Within r²SCAN, a (001)-oriented surface of orthorhombic NiAl₃ (Pnma) (slab thickness = 7.2 Å) is found to have a mean nearest-neighbour (NN) spacing of 2.330 Å, a film thickness (nucleus to nucleus) of 5.133 Å and a smallest interatomic separation of 2.252 Å.

A (001)-oriented surface of tetragonal PdAu₄Ag₄ (I4/mmm) (slab thickness = 4.0 Å) was studied in r²SCAN, where its mean nearest-neighbour (NN) spacing equals 2.801 Å, its film thickness (nucleus to nucleus) equals 2.045 Å and its smallest interatomic separation equals 2.766 Å.

A (010)-oriented surface of monoclinic FeRhS₄ (P2₁/c) (slab thickness = 11.0 Å) was studied in r²SCAN, where its mean nearest-neighbour (NN) spacing equals 2.199 Å, its film thickness (nucleus to nucleus) equals 9.670 Å and its smallest interatomic separation equals 2.145 Å.

A (110) surface slab of Ta₅W₄Ru (t ≈ 9 Å, outermost Ru atoms replaced with Ni) was studied in GGA-PBEsol, where its mean nearest-neighbour (NN) spacing equals 2.672 Å, its out-of-plane distance between the outermost atoms equals 6.741 Å and its minimum distance d_min from a substitution site to any atom in the rest of the slab equals 2.515 Å.